[BEEF-vdW] Sn3SSeTe (No. 12), 57% unlike-species pairs, C2 ordering (remark: doubtful: it includes the strain energy of another functional's geometry): E_form = -0.38 eV/atom
[r²SCANh] MgInF5 (No. 71): calculated band gap E_g = 5.69 eV
[PBEsol0] Al3GaNPAs2 (No. 8): strong-absorption edge at α = 10 × 10⁴ cm⁻¹ = 3.515 eV, reflectance at 589 nm = 24.53 %, 589 nm refractive index = 2.962, optical extinction coefficient at a wavelength of 589 nm = 0.044, 193 nm refractive index = 2.873, optical extinction coefficient at a wavelength of 193 nm = 2.609
[DFT-r2SCAN] MgCdZn2Te4 (No. 119): atomic volume = 25.6 Å3/atom
[TPSS] Sr2Ti2P2OF2 (No. 139) (remark: doubtful: it includes the strain energy of another functional's geometry): E_form = -2.46 eV/atom
[r²SCAN+rVV10] Ba2Cu2HfS5 (No. 12): atomic volume = 21.8 Å3/atom
[r²SCAN+rVV10] V8Ge (No. 139): atomic volume = 13.3 Å3/atom
[MACE-MPA-0 (machine-learned potential)] Ti7Ni (I4/mmm): atomic volume = 16.0 Å3/atom
[SOGGA] Cr2GaN (R3m), spins ferromagnetic: net spin moment = 0.14 μB/atom
[DFT (LDA)] cubic Sc3In: c44 = 47.13 GPa, VRH Poisson's ratio = 0.271, longitudinal wave speed c_L in a polycrystal = 5.047 km s⁻¹, shear sound speed (polycrystalline) = 2.828 km s⁻¹, Debye characteristic temperature from elastic data = 338.8 K; vs expt.: Sc3In (P63/mmc): Debye temperature = 343 K (from elastic constants, sound velocity)
[SOGGA] Zr6AlSnC2 (No. 225), in the Ti6AlSnC2 lattice: DOS within ~0.2 eV of E_F = 0.353 states/eV per atom
[r²SCAN+rVV10] BaCa3Pd6Cu2 (R3m): E_form = -0.56 eV/atom
[BEEF-vdW] Cs2KBiBr6 (No. 225): calculated band gap E_g = 3.50 eV
[r²SCAN+D3(BJ)] As8Te3 (R-3m), at 2 GPa: relative change in volume ΔV/V_0 = -4.540 %
[DFT-PBEsol] Ir4Au5 (No. 139), in the Ir4Pd5 lattice: calculated band gap E_g = 0.00 eV
[DFT (LDA)] NaIn2GaI4 (No. 10): E_form = -0.83 eV/atom